harmonic transition-state theory on optB88-vdW//rev-vdW-DF2 gives the reaction Al(CH3)2* + RuCl2(CO)3* → Al(CH3)2Cl* + RuCl(CO)3* on Ru(0001) (remark: the same calculation in rev-vdW-DF2 missed its lab check on barriers; only an estimate, as no saddle converged) a log10 of the site-normalized forward rate constant in s⁻¹ at unit coverages, 200 °C of 9.1, a log10 of the site-normalized forward rate constant in s⁻¹ at unit coverages, 300 °C of 9.4, a log10 of the site-normalized forward rate constant in s⁻¹ at unit coverages, 400 °C of 9.7 and a 300 °C reverse rate constant per site at unit coverages, log10(k/s⁻¹) of 8.6.
DFT (r2SCAN) predicts that D022 Al3Hf (TiAl3 prototype, Pearson symbol tI8) (remark: not checked against measurements) has a PDOS_Hf-s(EF)/ΣPDOS(EF) of 1 %, a Hf-p fraction of the projected DOS at the Fermi energy of 1 %, a Hf-d fraction of the projected DOS at the Fermi energy of 59 %, a PDOS_Al-s(EF)/ΣPDOS(EF) of 4 %, an Al-p fraction of the projected DOS at the Fermi energy of 33 % and an Al-d fraction of the projected DOS at the Fermi energy of 2 %.
RPBE//PBE0-D3(BJ) gives the gas-phase reaction Ta2(CH3O)10 → 2 Ta(CH3O)5 (remark: not checked against measurements) a heat of dissociation at 298 K of 11.1 kJ/mol.
hybrid DFT (HSE06) predicts that F on O's site in amorphous In-Ga-Zn oxide (In:Ga:Zn = 2:3:1) (at an O site originally bonded to Ga at 1.91 Å, Zn at 1.95 Å, Zn at 1.98 Å, In at 2.20 Å, Fermi level at the conduction band minimum, against ½F2 and ½O2) (remark: a learned potential made the glass; not checked against measurements; one site in one model; a lower form of another sort isn't counted) has a formation energy in charge state +1 of 0.19 eV.
rev-vdW-DF2 with HSE06 band edges gives Zr_B in monoclinic Al7BN8 (No. 8) (ordered alloy, chemical potentials referenced to the elemental phases) (remark: not converged with the cell's size; not checked against measurements) an energy of defect formation with the Fermi level at the gap centre of -1.81 eV and a thermodynamically stable charge state at EF = E_VBM + Eg/2 of 1 e.
LAK on r2SCAN geometries gives a Zn atom (bonded to 3 O; to 4 O without the defect; 2.18 Å from the defect) at an O vacancy (charge 0; the missing O was bonded to 1 In, 1 Ga and 2 Zn; nearest metals In at 1.5 Å, Ga at 1.8 Å, Zn at 2.2 Å, Zn at 2.7 Å and Ga at 3.5 Å) in amorphous InGaZnO4 (cooled at 3 K/ps) (remark: such values missed their lab check; a learned potential made the glass; includes a lasting rearrangement of the glass) a C_Q (e²qQ/h) of ⁶⁷Zn of -35.3 MHz.
PBEsol ΔSCF on r2SCAN+rVV10 geometries predicts that a surface O atom (bonded to 3 Hf, and to Si of the adsorbate; 1.2 Å below the adsorbate-free surface's top heavy atom) beside intact adsorbed SiH4 on hydroxylated monoclinic HfO2(-111), with 2.3 terminal OH and 2.3 bridging OH per nm² (coverage 0.76 per nm²) (remark: its lab check passed, but had no case like this) has an O 1s BE (vs. E_vac of the adsorbate-free surface, one-point calibration to experiment) of 536.21 eV and an O 1s binding energy shift relative to the substrate peak of 0.86 eV.
ωB97M-V//r2SCAN+rVV10 with a CCSD(T) cluster correction predicts that the reaction SiH2(g) + H* → SiH3* (insertion in a surface bond) at a surface Si atom on H-covered Si(001)-2×1, with one Ge atom just under the site (surface supercell of 2.36 nm²) (remark: not checked against measurements; a structure isn't fully relaxed) has a reaction energy relative to the separated reactants of -2.74 eV.
r2SCAN+rVV10 predicts that one He atom in hydrogenated amorphous silicon nitride (SiN:H) with 20% H (modelled as Si44N62H26) (at one cell's bottleneck, in a ring of 8 Si and 8 N atoms, centred 1.79 Å from the nearest atom of the undisturbed glass, closest contact He to H 1.99 Å, at the transition state) (remark: the glass is a bond-switching model) has a maximum guest harmonic frequency in the frozen-host approximation of 550 cm-1 and a guest harm. vib. freq. (2nd highest, glass fixed) of 430 cm-1.
RPBE on rescaled rev-vdW-DF2 geometries predicts that Hf occupying a single Ru vacancy in CsCl-type RuSi, 2.2 Å below the mixed Ru–Si termination of the (110) surface (remark: the same calculation in rev-vdW-DF2 missed its lab check on pure metals) has a reaction energy ΔE for host + Hf(s) → Hf-substituted host + Ru(s) of 0.95 eV and a solute segregation energy (zero at the corresponding site 4.2 Å deep, negative where this site is more stable) of -0.72 eV.
LAK on r2SCAN geometries predicts that an O atom (bonded to 2 In and 2 Zn; to 2 In and 1 Zn without the defect; 1.76 Å from the defect) at interstitial H (charge -1; as a hydroxyl; nearest metals Zn at 2.4 Å, In at 2.4 Å, In at 2.8 Å, Zn at 3.0 Å and In at 3.0 Å) in amorphous InZnO_x (In/Zn = 1/2) (remark: such values missed their lab check; a learned potential made the glass; it may ionize in a larger cell; metals trap two of the electrons, and in HSE06 such forms are almost never as stable as charge +1; the sign means little, as η is near 1) has a ¹⁷O NMR quadrupolar coupling parameter C_Q of 3.42 MHz.
DFT (PBEsol) predicts that Cu_W in tungsten (W) (remark: this method missed its lab check) has a principal value of the isotropic elastic dipole tensor, P (positive = expansive) of -6.0 eV.
HSE06 on r2SCAN geometries gives Te-doped Ge (Fd-3m, 8.1×10²⁰ cm⁻³, 1.85 at.% substitutional Te) (non-SOC calculation, ordered array of neutral impurities, host at its undoped r2SCAN lattice constants, conduction band edge defined at L) (remark: not checked against measurements) an energy of the Γ valley above the CBM (undoped) of -0.035 eV, a doping shift ΔEΓ − ΔEc of the CB valley at Γ relative to the band edge of 0.170 eV, an energy of the Δ valley (0.81 of the way from Γ to X) above the conduction band minimum in the undoped host of 0.318 eV and a doping-induced change in the Δ-valley energy (k = 0.81 ΓX) relative to the conduction band edge of 0.082 eV.
ωB97M-V/SMD//B3LYP-D4 with 12 explicit outer waters and a learned potential's vibrations gives the aqueous conversion of [Zr(H3SiO4)2(OH)2(H2O)3] (pentagonal bipyramidal, singlet, ligand bound by 2 O, protonated at O ×6) to [Zr(H3SiO4)2(OH)2(H2O)2] (octahedral, singlet, ligand bound by 2 O, protonated at O ×6) (balanced by liquid water; ligand, in any protonation state: silicate) (remark: not checked against measurements; unsure by about 10 kJ/mol) a ΔG⦵ at 25 °C of 0.0 kJ/mol.
r2SCAN + spin-orbit coupling + Boltzmann transport predicts that tetragonal iridium oxide (IrO2) (No. 136) (remark: the same calculation in r2SCAN missed its lab check) has an a-axis phonon-limited resistivity at 373 K of 16.8 uOhm cm, a phonon-limited electrical resistivity along c at 373 K of 27.3 uOhm cm and a ρph,avg at 373 K (average over directions) of 19.3 uOhm cm.
RPBE//rev-vdW-DF2 gives the reaction CH3C(O)CC(CH)O* + O* → CH2C(O)CC(CH)O* + OH* on Mo(110) (remark: not checked against measurements) a reaction energy at infinite separation of the adsorbed species of 1.29 eV.